LAK on r²SCAN geometries predicts that an O vacancy holding one H (charge 0; as H on metal; the missing O was bonded to 1 In, 1 Ga and 1 Zn; nearest metals Ga at 1.9 Å, Zn at 1.9 Å, In at 2.5 Å, Ga at 2.6 Å and In at 2.9 Å) in amorphous InGaZnO4 (remark: not checked against measurements; a learned potential made the glass; it may ionize in a larger cell; this form is never the stable one in HSE06) has an rms EPR linewidth ΔB_rms (whole pattern, In, Ga and H hyperfine structure) of 86.0 mT, a second-moment width √M_2 of the full In, Ga and H ESR hyperfine envelope omitting the nucleus with the largest share of M_2 of 17.9 mT and a spin delocalization (participation ratio, fraction of the ~170-atom cell) of 0.036.